First-principles data

monoclinic gallium sesquioxide, substitutional molybdenum impurity at the gallium site (Mo_{Ga}), charge 0, spin 3/2, on the Ga site with 6 O at a mean 2.00 Å, about Cs symmetry, nucleus: Ga with 4 O at 1.83 to 1.86 Å, 3.33 Å from the atom with the most spin
functional: DD-PBE0 on HSE06 geometries
remark: the isotropic part lacks core polarization
isotropic ⁶⁹Ga hyperfine coupling a: 14.8 MHz
axial ⁶⁹Ga hyperfine coupling b (A∥ = a + 2b): 0.77 MHz

wurtzite gallium mononitride in P6_3mc, no. 186, manganese-fluorine pair (Mn_{Ga}–F_{i}), charge +1, spin 1, about Cs symmetry, nucleus: Ga with 4 N at 1.92 to 1.97 Å, 3.22 Å from the atom with the most spin, mean of 2 alike
functional: r2SCAN on HSE06 geometries
remark: may be spin-contaminated; the isotropic part lacks core polarization; in a test radical the isotropic part was over 25% off the all-electron value
isotropic ⁶⁹Ga hyperfine coupling a: 30.1 MHz
axial ⁶⁹Ga hyperfine coupling b (A∥ = a + 2b): 0.95 MHz

zinc-blende gallium monoarsenide, arsenic-gallium pair (As_{Ga}–Ga_{As}), charge -1, spin 1/2, about C3v symmetry, nucleus: Ga with 4 As at 2.45 to 2.46 Å, 9.32 Å from the atom with the most spin
functional: PBEsol on HSE06 geometries
remark: this charge is never the stable one; rough, as it's sensitive to the k-mesh; the isotropic part lacks core polarization
isotropic ⁶⁹Ga hyperfine coupling a: 26.5 MHz
axial ⁶⁹Ga hyperfine coupling b (A∥ = a + 2b): 0.28 MHz

zinc-blende gallium monophosphide, silicon-vacancy pair (Si_{Ga}–V_{Ga}), charge -1, spin 1/2, about C1 symmetry, nucleus: Ga with 4 P at 2.35 to 2.38 Å, 2.35 Å from the atom with the most spin
functional: r2SCAN on HSE06 geometries
remark: the isotropic part lacks core polarization; in a test radical the isotropic part was over 25% off the all-electron value
isotropic ⁶⁹Ga hyperfine coupling a: -39.7 MHz
axial ⁶⁹Ga hyperfine coupling b (A∥ = a + 2b): 1.95 MHz

corundum (aluminum(III) oxide), gallium-lanthanum pair (Ga_{Al}–La_{Al}), charge -1, spin 1/2, about C1 symmetry, nucleus: Ga with 5 O at 1.98 to 2.26 Å, part of the defect and with the most spin
functional: HSE
remark: this charge is never the stable one; the isotropic part lacks core polarization
isotropic ⁶⁹Ga hyperfine coupling a: 8632 MHz
axial ⁶⁹Ga hyperfine coupling b (A∥ = a + 2b): 10.6 MHz